Calculated properties

* unsupported (101) nanosheet comprising 8 cationic layers of orthorhombic Pca21-ZrO2, polar axis c, in-plane lattice relaxed, with areas as cut, with 1 × (OH⁻ added on the positive face and H⁺ added on the negative face) per 37 Å² cell: r²SCAN on r²SCAN+rVV10 geometries (remark: not checked against measurements; rough, as the bare film leaves this phase) E(products) − E(reactants) per pair of charges put on the faces when the bare slab takes up H2O -3.060 eV
* a free-standing (011) film of 8 cation layers cut from polar orthorhombic (Pca21) Hf0.5Zr0.5O2, polar axis c, Hf and Zr in alternate planes, at +1.5% biaxial strain, with 1 × (OH⁻ added on the positive face and H⁺ added on the negative face) per 39 Å² cell: LDA on r²SCAN+rVV10 geometries (remark: not checked against measurements; rough, as the bare film leaves this phase) E(products) − E(reactants) per pair of charges put on the faces when the bare slab takes up H2O -1.206 eV
* unsupported (001) nanosheet comprising 6 cationic layers of orthorhombic Pca21-HfO2, polar axis c, 1×2 cell, with 1 × (O²⁻ added on the positive face and O²⁻ taken off on the negative face) per 52 Å² cell: PBEsol on r²SCAN+rVV10 geometries (remark: not checked against measurements; rough, as the bare film leaves this phase) (E − E_bare)/N for N charge pairs placed on the film's surfaces 2.821 eV